Q: What does r²SCAN give for Ni3Pt [Pnma]?
A: The electric field gradient Vzz at Pt is 1.81 ×10²¹ V/m² and the EFG asymmetry parameter η at the Pt site is 0.67.

Task: estimate the r²SCAN result for AsAuHgPd4 [P4/mmm].
Answer: electric field gradient Vzz at Au -4.19 ×10²¹ V/m², EFG asymmetry parameter η at the Au site 0.00, unsigned quadrupole coupling constant (QCC) of Au 55.5 MHz, Au NQR frequency ν_NQR (highest line) 27.7 MHz, electric field gradient Vzz at Hg -2.06 ×10²¹ V/m² and EFG asymmetry parameter η at the Hg site 0.00

Task: estimate the r²SCAN result for HgLa2O4 [C2/m].
Answer: electric field gradient Vzz at Hg -70.0 ×10²¹ V/m², EFG asymmetry parameter η at the Hg site 0.09, unsigned quadrupole coupling constant (QCC) of Hg 655 MHz and Hg NQR frequency ν_NQR (highest line) 328 MHz

Task: estimate the r²SCAN result for Pd5Au2Al [I4/mmm].
Answer: electric field gradient Vzz at Au 2.26 ×10²¹ V/m², EFG asymmetry parameter η at the Au site 0.00, unsigned quadrupole coupling constant (QCC) of Au 29.9 MHz and Au NQR frequency ν_NQR (highest line) 14.9 MHz

Q: What does r²SCAN give for AuCa2Sn2Zn [P-6m2]?
A: The electric field gradient Vzz at Au is 31.7 ×10²¹ V/m² and the EFG asymmetry parameter η at the Au site is 0.00.

Task: estimate the r²SCAN result for Ga4Ir2LaRu [R-3m].
Answer: electric field gradient Vzz at La 0.34 ×10²¹ V/m², unsigned quadrupole coupling constant (QCC) of La 1.71 MHz and La NQR frequency ν_NQR (highest line) 0.367 MHz

Q: What does r²SCAN give for PtZnZr2 [P4/mmm]?
A: The electric field gradient Vzz at Pt is -19.4 ×10²¹ V/m² and the EFG asymmetry parameter η at the Pt site is 0.00.

Q: What does r²SCAN give for IrPt2Rh2 [Immm]?
A: The electric field gradient Vzz at Pt is -1.74 ×10²¹ V/m² and the EFG asymmetry parameter η at the Pt site is 0.92.